First-principles data

NaCa2ScCl8 (P2/m) | r2SCAN + SOC | r²SCAN bandgap including SOC 4.19 eV
TlAg(BF4)2 (R-3, No. 148) | r2SCAN + SOC | r²SCAN bandgap including SOC 4.07 eV